Computed values

According to BEEF-vdW, triclinic ZrSe₂I₂ [#2] has an electron effective mass m* of 1.83 mₑ.
According to PBEsol+DMFT, a sheet of Ti2VSe6 [C2/m] (1 layer) has a calculated band-gap energy of 0.00 eV.
According to HSE, Ga substituting for Zr in monoclinic ZrO2 [P21/c] (1 in 8) (remark: doubtful) has a net magnetic moment of the simulation cell (spin only) of 1 Bohr magnetons.
According to r²SCAN, monoclinic Ni₆Ag₂SnPb₁₁ [#6] has a crystallographic density Dx of 11.01 g/cc, a mean NN distance of 2.735 Å, an a of 7.747 Å, a unit-cell edge length b of 4.432 Å, a c of 13.27 Å and a β (conventional cell) of 101.0 °.
According to HSE, cubic RhIn₂ [#225] (remark: doubtful: it includes the strain energy of another functional's geometry) has a ΔEf of -0.46 eV per atom.
According to DFT-LDA, monoclinic Ni₃AlAg₂Cu₉ [#8] has a density of states within about 0.4 eV of the Fermi energy of 0.524 states/eV per atom and a maximum local spin moment of 0.000 Bohr magnetons.
According to HSE, a neutral Si vacancy (3-fold site) in Sc3Cu4Si4 [C2/m] (33-atom cell) has a density of states within about 0.4 eV of the Fermi energy of 0.258 states/eV per atom.
At the HSE level, the (110) facet of tetragonal B₂CS [#122] (8.8 Å thick film) shows a surface energy σ of 1.76 J/m2.
At the HSE level, a neutral tellurium vacancy (V_Te) (next to 4 Cd) in monoclinic PbCd₃Se₂Te₂ [#6] (32-atom simulation cell, with respect to the elemental phases) shows an E_f of 3.11 eV.
At the MS1 level, a neutral calcium vacancy (V_Ca) in a sheet of Ca₂MnBr₆ (calculated in a cell of 27 atoms) shows an E_vac − E_CBM of 6.20 eV.
According to rev-vdW-DF2, a sheet of Pt3SSe2Te3 [Cm] (2 layers) has a density of states within about 0.2 eV of the Fermi energy of 0.250 states/eV per atom.
According to rMS-RPBEl, a substitutional niobium impurity at the tantalum site (Nb_Ta) in cubic Ta₃W₅ [#229] (1 out of 12) has a density of states within about 0.4 eV of the Fermi energy of 0.535 states/eV per atom.